DFT results

We ran sX-LDA on Au2HgSiSe3Te (Cm) and found that its theoretical smallest direct gap is 0.205 eV.